DFT results

compound, space group, case, functional, electronic density of states near the Fermi level (within about 0.2 eV) [states/eV per atom]
hafnium titanium nitride Hf₂TiN₃, #164, on the lattice of Hf2ZrN3, DFT (LDA), 0.363